DFT results

crystal & symmetry & system & functional & remark & ¹⁷⁷Hf isotropic hyperfine parameter a_iso [MHz] & axial part (A∥ − A_iso)/2 of the ¹⁷⁷Hf hyperfine tensor [MHz] \\
\hline
monoclinic hafnium oxide & P21/c, #14 & As at the O position (As_O), charge 0, spin 1/2, on the O site with 3 Hf at a mean 2.08 Å, about C1 symmetry, nucleus: Hf with 6 O at 2.06 to 2.28 Å and 1 As at 2.50 Å, 2.5 Å from the atom with the most spin & HSE06 & this charge is never the stable one; the isotropic part lacks core polarization & 87.9 & 8.23 \\